- TaSi2 [P6222], Ru on Ta's site: RPBE on r2SCAN geometries (remark: not checked against measurements) Ru impurity formation energy, referenced to bulk Ru and bulk Ta 0.68 eV
- the gas-phase dissociative electron attachment e⁻ + SnH3(NH2) → SnH2(NH2)⁻ + H: r2SCAN-D4//ωB97X-D3(BJ) (remark: not checked against measurements) 0 K thermochemical threshold energy 1.23 eV
- 2×1-reconstructed clean Si(001), reaction AsH3(g) → AsH2* + H* (dissociative adsorption; AsH2 goes to the Si atom and H to the Sn atom) at the two atoms of one dimer (bare Si and bare Sn), cell cross-section 2.36 nm² parallel to the surface: HSE06-D3(BJ)//r2SCAN+rVV10 (remark: r2SCAN+rVV10 missed its lab check on barriers; a lower path may exist) activation energy from the adsorbed state 1.07 eV, transition state energy with respect to the isolated reactants -0.25 eV, reverse activation energy 1.58 eV
- SiClN(CH3)2* → SiN(CH3)2* + Cl* on the Si-terminated NbSi2(10-12) surface: rev-vdW-DF2 (remark: this method missed its lab check) E_TS − E_IS, with the adsorbed reactant as initial state 0.70 eV
- clean Mo(110) surface, C atom (in C5H5Co; bonded to H, 2 C and Co; one of 5 alike) of the adsorbed product of the step Co(C5H5)(CO)* → Co(C5H5)* + CO* (earlier: CoCp(CO)2 dissociates at its bond to CO), at a coverage of 0.89/nm²: RPBE ΔSCF on r2SCAN+rVV10 geometries (remark: not checked against measurements; the product may have lower forms) core-level C 1s binding-energy shift (relative to C bonded to H, 2 C and Co in gaseous CoCp(CO)2, after adding the adsorbate-free surface's work function) -1.98 eV
- amorphous In-Zn mixed oxide with a molar In-to-Zn ratio of 2:1, O atom (bonded to 3 In; 3.11 Å from the defect) at interstitial H (charge -1; as H on metal; nearest metals In at 1.9 Å, In at 2.1 Å, In at 3.6 Å, In at 3.7 Å and In at 3.8 Å): LAK on r2SCAN geometries (remark: such values missed their lab check; a learned potential made the glass; usually not the lowest form at this charge) oxygen-17 quadrupolar coupling C_Q 4.28 MHz
- an N dangling bond (backed by two Si) with Se in place of the N near the interface of Si4O5N2 on Si(001), 4.5 Å into the amorphous Si4O5N2 from interface 2: r²SCAN (remark: one site in one model; not checked against measurements) passivation reaction energy (negative if exothermic) exchanging atoms with trigonal Se and N2 molecules (Fermi level at mid-gap of Si) -0.36 eV
- rutile germanium dioxide [P4_2/mnm, #136], interstitial Ru atom, in the lowest-energy configuration along its migration path: HSE06 (remark: a rival form or path lies close; not checked against measurements) ΔV_rel (q = +2, E_F = E_V) 19.7 Å3, relaxation volume of the defect with charge +2, electron chemical potential at the CBM 36.6 Å3